First-principles data

1. InGaZnO4 (space group P2/m), Cr on Ga's site, with its cations ordered, in its lowest form at each charge: DD-r²SCAN (remark: the supercell may bias an open shell's anisotropy; not checked against measurements) lowest principal value of the elastic dipole (positive if it expands the crystal) (charge 0) -0.1 eV, middle principal value of the elastic dipole (positive if it expands the crystal) (charge 0) 0.3 eV, highest principal value of the elastic dipole (positive if it expands the crystal) (charge 0) 4.8 eV
2. pair of neutral Kr and Rb atoms in vacuum, different orbitals for different spins, lowest state found: scalar-relativistic r²SCAN expectation value of S² (1.3 Å apart) 3.75, expectation value of S² (1.4 Å apart) 0.76, expectation value of S² (1.5 Å apart) 0.75, expectation value of S² (1.6 Å apart) 0.75, expectation value of S² (1.8 Å apart) 0.75, expectation value of S² (2 Å apart) 0.75
3. NEt3 adsorbed on dried amorphous SiO2, with strained, exposed Si and 1.4 free OH per nm², molecular adsorption, coverage 0.69 nm⁻²: RPBE-D3//r²SCAN+rVV10 (remark: the same calculation in r2SCAN+rVV10 missed its lab check; one small patch, and a learned potential made the glass; the surface is metastable, as it has a lower form) adsorption energy (negative if bound) -1.63 eV
4. amorphous AlOF, ligand transfer F* + AlCl(CH3)2 → Cl* + AlF(CH3)2, which hands Cl to a top Al atom (originally bonded to 4 F and 2 O), 1.39 nm² cell: transition-state theory on RPBE//r²SCAN+rVV10 (remark: r2SCAN+rVV10 missed its lab check on barriers; a higher saddle may lie on the way; a lower path may exist; one site of one small amorphous model; the barrier may be largely the molecule's release from another site; the products lie above the transition state; the starting site has a lower form) log10 of the rate of crossing the barrier in s⁻¹ (from the gas at 1 Torr, per free site, 250 °C) -16.8, log10 of the rate of crossing the barrier in s⁻¹ (from the gas at 1 Torr, per free site, 350 °C) -14.3, log10 of the rate constant of crossing the barrier in s⁻¹ (from the adsorbed state, 150 °C) -11.5, log10 of the rate constant of crossing the barrier in s⁻¹ (from the adsorbed state, 250 °C) -6.9, log10 of the rate constant of crossing the barrier in s⁻¹ (from the adsorbed state, 350 °C) -3.9